amorphous Al2O3 with 7.2×10¹⁴ OH/cm², reaction O-[C2H5]* + MoO2Cl2 → O-MoOCl2(O[C2H5])* at a full inhibitor layer of iodoethane (bound by EtI + H* → C2H5* + HI; 4.5 per nm²), less one molecule per cell,, lateral cell area 1.11 nm², under 10 Pa of gas; transition-state theory on ωB97M-V//r2SCAN+rVV10 (remark: not checked against measurements; one patch of a glass that a learned potential made; the slab has a lower form; with estimated vibrations); log10 of the net rate per site in s⁻¹ at 250 °C, ignoring competing reactions -16.5; log10 of the net rate per site in s⁻¹ at 400 °C, ignoring competing reactions -13.0; log10 of the net rate per site in s⁻¹ at 550 °C, ignoring competing reactions -10.8
adsorbate-free GaAs(001)-β2(2×4), reaction PH2C(CH3)3(g) → PHC(CH3)3* + H* (dissociative adsorption; PHC(CH3)3 goes to the Ga atom and H to the As atom) at a threefold atom at the trench's edge and the dimer atom that it bears (bare Ga and bare As), lateral cell area of 2.55 nm²; rev-vdW-DF2//r2SCAN+rVV10 (remark: r2SCAN+rVV10 missed its lab check on barriers); ΔE‡ (from the adsorbed state) 1.26 eV; ΔE‡ measured from the infinitely separated reactants 0.12 eV; activation energy for the back reaction 0.61 eV